Simulation summary

Compound	Case	Theory	Remark	Mean optical permittivity
Al,Si-codoped polar orthorhombic (Pca2_1) Hf0.5Zr0.5O2 with Al on 12.5% and Si on 6.25% of the cation sites and compensating vacancies on 3.12% of the O sites	stress-free, one quasi-random Hf13Zr13Al4Si2O62 cell	HSE06	not checked against measurements; the polar phase is strongly distorted	4.26
monoclinic (P21/c) ZrO2 with Nb on 3.12% of cation sites and N on 1.56% of anion sites	stress-free, one quasi-random Zr31NbO63N cell	LDA	not checked against measurements	5.42
P42/nmc-phase HfO2 whose cation sites are 3.12% Mg and whose O sites are 1.56% vacant, the vacancies compensating the dopant	clamped to the polar phase's (001) plane at -2% biaxial strain, in its own lowest orientation, one quasi-random Hf31MgO63 cell	GGA-PBEsol	not checked against measurements; the tetragonal cell is distorted, and is tetragonal only on average; the cell is held, and may deform if free	5.09
vacancy-compensated Gd-doped Pca2₁ Hf0.5Zr0.5O2, Gd on 6.25% of cation sites and vacancies on 1.56% of O sites	stress-free, one quasi-random Hf15Zr15Gd2O63 cell	HSE06	not checked against measurements	4.50
gadolinium and niobium co-doped tetragonal-phase ZrO2 (P42/nmc), at 3.12% and 3.12% of cation sites, respectively	stress-free, one quasi-random Zr30GdNbO64 cell	r2SCAN+rVV10	not checked against measurements	5.11
tetragonal (P42/nmc) Hf0.5Zr0.5O2 with La on 6.25% of the cation sites, Ce on 3.12% of the cation sites and compensating vacancies on 1.56% of the O sites	stress-free, one quasi-random Zr15Hf14La2CeO63 cell	HSE06	not checked against measurements	4.60
tetragonal Hf0.5Zr0.5O2:Ce (P42/nmc, Ce at 6.25% of cations)	clamped to the polar phase's (001) plane at -3% biaxial strain, in its own lowest orientation, one quasi-random Hf15Zr15Ce2O64 cell	r2SCAN+rVV10	not checked against measurements	5.06
polar orthorhombic (Pca21) ZrO2 with N on 3.12% of the anion sites and F on 3.12% of the anion sites	stress-free, Zr32O60N2F2 cell	r²SCAN	not checked against measurements	5.07
scandium and tantalum co-doped tetragonal-phase HfO2 (P42/nmc), at 3.12% and 3.12% of cation sites, respectively	stress-free, one quasi-random Hf30ScTaO64 cell	LDA	not checked against measurements; the cell is held, and may deform if free	5.25
monoclinic (P21/c) HfO2 with Al on 3.12% of the cation sites and Ta on 3.12% of the cation sites	stress-free, one quasi-random Hf30AlTaO64 cell	r²SCAN	not checked against measurements	4.55
Y,Gd-codoped polar orthorhombic (Pca2_1) HfO2 with Y on 3.12% and Gd on 3.12% of the cation sites and compensating vacancies on 1.56% of the O sites	stress-free, one quasi-random Hf30YGdO63 cell	GGA-PBEsol	not checked against measurements	5.08
vacancy-compensated Nd-doped Pca2₁ ZrO2, Nd on 6.25% of cation sites and vacancies on 1.56% of O sites	stress-free, one quasi-random Zr30Nd2O63 cell	HSE06	not checked against measurements	4.63
vacancy-compensated In-doped Pca2₁ ZrO2, In on 12.5% of cation sites and vacancies on 3.12% of O sites	stress-free, one quasi-random Zr28In4O62 cell	GGA-PBEsol	not checked against measurements	5.39
tetragonal (P42/nmc) HfO2 with Mg on 6.25% of the cation sites and compensating vacancies on 3.12% of the O sites	clamped to the polar phase's (001) plane at +2% biaxial strain, in its own lowest orientation, one quasi-random Hf30Mg2O62 cell	LDA	not checked against measurements; the tetragonal cell is distorted, and is tetragonal only on average	4.97
P42/nmc-phase Hf0.5Zr0.5O2 whose cation sites are 3.12% Mg and whose O sites are 1.56% vacant, the vacancies compensating the dopant	clamped to the polar phase's (001) plane at -2% biaxial strain, in its own lowest orientation, one quasi-random Zr16Hf15MgO63 cell	r2SCAN+rVV10	not checked against measurements	4.87
P42/nmc tetragonal Hf0.5Zr0.5O2:(Gd,F), Gd on 6.25% of cation sites, F on 3.12% of anion sites	stress-free, one quasi-random Hf15Zr15Gd2O62F2 cell	LDA	not checked against measurements	5.28
P42/nmc-phase ZrO2 whose cation sites are 3.12% Ba and whose O sites are 1.56% vacant, the vacancies compensating the dopant	clamped to the polar phase's (111) plane at -3% biaxial strain, in its own lowest orientation, one quasi-random Zr31BaO63 cell	r²SCAN	not checked against measurements; the tetragonal cell is distorted, and is tetragonal only on average	4.88
P42/nmc-phase ZrO2 whose cation sites are 6.25% Ni and whose O sites are 3.12% vacant, the vacancies compensating the dopant	stress-free, one quasi-random Zr30Ni2O62 cell	LDA	not checked against measurements	5.66
monoclinic (P21/c) HfO2 with Sc on 3.12% of cation sites and H on 1.56% of anion sites	stress-free, one quasi-random Hf31ScO63H cell	r²SCAN	not checked against measurements	4.55
monoclinic P21/c HfO2 with 9.38% cation-site Ba doping and 4.69% of O sites vacant for charge compensation	stress-free, one quasi-random Hf29Ba3O61 cell	r2SCAN+rVV10	not checked against measurements	4.52
tetragonal (P42/nmc) ZrO2 with Al on 6.25% of the cation sites, Y on 6.25% of the cation sites and compensating vacancies on 3.12% of the O sites	stress-free, one quasi-random Zr28Al2Y2O62 cell	r²SCAN	not checked against measurements; the tetragonal cell is distorted, and is tetragonal only on average	4.88
monoclinic (P21/c) HfO2 with Y on 6.25% of the cation sites and compensating vacancies on 1.56% of the O sites, with the dopants filling adjacent cation planes in turn, normal to the polar phase's c axis	stress-free, Hf30Y2O63 cell	GGA-PBEsol	not checked against measurements	4.87
tetragonal ZrO2:Ti (P42/nmc, Ti at 6.25% of cations)	clamped to the polar phase's (111) plane at 0% biaxial strain, in its own lowest orientation, one quasi-random Zr30Ti2O64 cell	r2SCAN+rVV10	not checked against measurements	5.14
polar orthorhombic (Pca21) ZrO2 with Gd on 12.5% of the cation sites and Ta on 12.5% of the cation sites	stress-free, one quasi-random Zr24Gd4Ta4O64 cell	r²SCAN	not checked against measurements	5.02
tetragonal ZrO2:Si (P42/nmc, Si at 3.12% of cations)	stress-free, one quasi-random Zr31SiO64 cell	LDA	not checked against measurements	5.55
La-Ta co-doped m-HfO2 (P21/c), 3.12 cat% La and 3.12 cat% Ta	stress-free, one quasi-random Hf30LaTaO64 cell	GGA-PBEsol	not checked against measurements	4.99
P42/nmc-phase ZrO2 whose cation sites are 3.12% Mg and whose O sites are 1.56% vacant, the vacancies compensating the dopant	clamped to the polar phase's (111) plane at -1% biaxial strain, in its own lowest orientation, one quasi-random Zr31MgO63 cell	LDA	not checked against measurements	5.51
P42/nmc-phase Hf0.5Zr0.5O2 whose cation sites are 12.5% La and whose O sites are 3.12% vacant, the vacancies compensating the dopant	clamped to the polar phase's (001) plane at 0% biaxial strain, in its own lowest orientation, one quasi-random Hf14Zr14La4O62 cell	r2SCAN+rVV10	not checked against measurements; the tetragonal cell is distorted, and is tetragonal only on average	4.83
tetragonal HfO2:Ce (P42/nmc, Ce at 6.25% of cations)	clamped to the polar phase's (111) plane at +2% biaxial strain, in its own lowest orientation, one quasi-random Hf30Ce2O64 cell	r²SCAN	not checked against measurements; the tetragonal cell is distorted, and is tetragonal only on average	4.85
tetragonal (P42/nmc) Hf0.5Zr0.5O2 with Sr on 6.25% of the cation sites and compensating vacancies on 3.12% of the O sites	clamped to the polar phase's (001) plane at 0% biaxial strain, in its own lowest orientation, one quasi-random Hf15Zr15Sr2O62 cell	r²SCAN	not checked against measurements; the tetragonal cell is distorted, and is tetragonal only on average	4.75
polar Pca2₁ Hf0.5Zr0.5O2 with cation-site fractions of 6.25% Ba and 12.5% Ta	stress-free, one quasi-random Hf13Zr13Ta4Ba2O64 cell	r²SCAN	not checked against measurements	4.96
Gd,Ge-codoped polar orthorhombic (Pca2_1) Hf0.5Zr0.5O2 with Gd on 12.5% and Ge on 6.25% of the cation sites and compensating vacancies on 3.12% of the O sites	stress-free, one quasi-random Hf13Zr13Gd4Ge2O62 cell	r²SCAN	not checked against measurements	4.69